* cubic NbTi [Pm-3m, #221]: MACE-MPA-0 (machine-learned potential) mixing enthalpy (reference states: Nb and Ti, both in space group Im-3m) 33.07 meV per atom